First-principles data

- ilmenite-type MnSnO3, neutral Mn-on-Sn antisite, 40-atom cell: GGA-PBE calculated widest gap near the Fermi level 0.325 eV, calculated gap between filled and empty levels 0.325 eV